With BEEF-vdW, we obtain for Ga₃BN₃P in No. 8 (at 3 gigapascals) a V/N of 12.0 Å3/atom.